First-principles data

- Zn2CdMgSe4 (I-42m), phosphorus at the selenium position (PSe), 1/16 substitution: MACE-MPA-0+D3(BJ) (machine-learned potential) substitution energy 1.49 eV
- InAl3P2As2 (P3m1), Te substituting for P (next to 1 Al and 3 In), 1 in 18: HSE (remark: doubtful: it includes the strain energy of another functional's geometry) substitution energy 1.68 eV